## beta-KrF2 (P42/mnm)
r²SCAN results
calculated minimum direct band gap: 3.594 eV

## NbW₃Mo (No. 42), +3% strain along [010], no Poisson relaxation
r²SCAN results
mean NN distance: 2.743 Å
smallest first-neighbour distance of molybdenum: 2.723 Å
longest Mo bond length in the first coordination shell: 2.815 Å